| Compound | Symmetry | Theory | Result |
|---|---|---|---|
| KAg3Cd(CN)6 | P312 | r²SCAN + SOC | SOC-induced valence-band spin splitting 0.00 meV; energy separation of the spin-split conduction bands 0.00 meV |
| CdAu2I4 | I-4 | r²SCAN+rVV10 | electron effective mass in the ab plane 0.19 m0; m_e* along c 0.20 m0 |
| B2Cs3O6Y | P-3m1 | r²SCAN + SOC | SOC-induced valence-band spin splitting 0.00 meV; coefficient α of the SOC-induced valence-band spin splitting 0.00 eV Å; energy separation of the spin-split conduction bands 0.00 meV; conduction-band spin-splitting coefficient α 0.00 eV Å |
| Ga3Mg2Mo | Cmcm | r²SCAN | density of states at the Fermi energy 0.21 per eV per atom |